## orthorhombic titanium disilicide (Fddd), Co_Si center, axes labelled so that c > b > a
r2SCAN meta-GGA results
remark: it's magnetic in only some functionals
Ω_rel (supercell size: 192 sites): 1.1 Å^3
minimum interatomic distance between the defect atom and Si: 2.51 Å
off-center displacement of the Co defect atom: 0.21 Å
Q_Bader(Co), defect atom: -0.35 e
m_loc(Co defect), sign relative to the total moment of the cell: 1.69 Bohr magnetons